Compound & Space group & System & Theory & Result \\
\hline
LaMn₂BSi₂ & P4/mmm, #123 & Sn incorporated on the Si sublattice, on 1 of 8 sublattice sites & DFT-r2SCAN & maximum local spin moment 1.140 Bohr magnetons \\
TiV4Cr & C2/m & (010) surface, 10.4 Å film & r2SCAN+rVV10 & surface formation energy 2.7 J m⁻² \\